{"compound": "amorphous InGaZnO4 of low density (4.75 g/cm³)", "system": "8 O atoms (those within 4 Å of the defect) at an O vacancy holding one H (charge +1; as H on metal; the missing O was bonded to 2 Ga and 1 Zn; nearest metals Ga at 1.7 Å, Ga at 1.9 Å, Zn at 2.3 Å, Ga at 3.6 Å and In at 3.8 Å)", "method": "r²SCAN", "remark": "not checked against measurements; a learned potential made the glass; without the cell's charged background, about 0.2 eV higher per unit of positive charge", "mean O 1s ΔBE (initial state, same atoms, defective minus defect-free) [eV]": 0.30}